DFT results

We ran HSE on a neutral Pt vacancy (site 2 of 4) in Ca2Pt7GaSi3 (space group I-4m2) (26-atom cell, from the pure elements) (remark: doubtful: it includes the strain energy of another functional's geometry) and found that its defect formation energy is 2.69 eV.
We ran AM05 on the neutral v$_{\mathrm{In}}$ defect (site 3 of 8) in In$_{8}$P$_{3}$As$_{5}$ (space group R3m, rhombohedral) (relative to the pure elements, supercell of 48 atoms) (remark: doubtful: it includes the strain energy of another functional's geometry) and found that its defect formation energy is 4.23 eV.
When SrCa2YPt (space group P2/m) is calculated with TM, the density of states within about 0.4 eV of the Fermi level is 0.803 states/eV per atom.
We ran HSE on the Zn$_{\mathrm{Al}}$ defect (site 1 of 5) in InGa$_{2}$Al$_{5}$As$_{8}$ (space group Cm, monoclinic) (1 of 10 replaced) and found that its computed widest gap near the Fermi level is 1.677 eV and its computed gap between filled and empty levels is 0.000 eV.
We ran SevenNet-l3i5+D3(BJ) (machine-learned potential) on the neutral v$_{\mathrm{P}}$ defect (site 3 of 4) in P (space group Amm2, orthorhombic) (relative to the pure elements, supercell of 24 atoms) (remark: doubtful: it relaxed to a cell whose proportions differ from the given one's by over 8%) and found that its defect formation energy is 1.21 eV.
We ran rVV10 on a sheet of WMoSSe3 (space group P21/m) (1 layer) and found that its cleavage energy is 0.46 J/m².
When the Mn$_{\mathrm{Si}}$ defect in chalcopyrite-type ZnSiP$_{2}$ (1 of 10 replaced) is calculated with HSE, the computed widest gap near the Fermi level is 1.069 eV, the computed gap between filled and empty levels is 0.123 eV, the net spin moment of the cell is 3 μB and the largest spin moment on one atom is 3.761 μB. As measured, undoped ZnSiP2 (chalcopyrite, I-42d) has a band gap of 2.07 eV (298 K, pseudodirect, possibly indirect).
When the O$_{\mathrm{N}}$ defect (site 1 of 2) in HfNb$_{4}$MoN$_{6}$ (space group R3, rhombohedral) (1 of 24 replaced) is calculated with r²SCAN, the substitution energy is -1.06 eV.
When GeSSe (space group P2$_{1}$/c, monoclinic) is calculated with PET-MAD-S 1.6+D3(BJ) (machine-learned potential), the bulk modulus is 16 GPa.
When the neutral v$_{\mathrm{Ag}}$ defect in Zr$_{2}$Pd$_{2}$Ag$_{2}$InAl (space group P$\bar{4}$m2, tetragonal) (32-site supercell) is calculated with r²SCAN, the mean outward shift of the defect site's first shell of neighbours is -0.064 Å and the largest shift of a host atom is 0.252 Å.
When Ba$_{2}$Sn$_{2}$S$_{3}$O$_{3}$ (space group Fmmm, orthorhombic) is calculated with r²SCAN, the volume is 19.6 Å³ per atom.
We ran MS0 on the neutral F$_{\mathrm{i}}$ defect in GeSi$_{7}$C$_{7}$Sn (space group Pmm2, orthorhombic) (32-site supercell) and found that its density of states within about 0.4 eV of the Fermi level is 0.051 states/eV per atom.